Computed values

MnPtSe4 in P-1 / r²SCAN+rVV10 / cell volume per atom 21.2 Å3/atom
VScN2 in R-3m / PBEsol / cell volume per atom 9.6 Å3/atom
Sn2AgPd2 in P-3m1 / optB88-vdW / cell volume per atom 21.1 Å3/atom
ordered Sc0.75Al0.25N in C2/m / TM / cell volume per atom 10.7 Å3/atom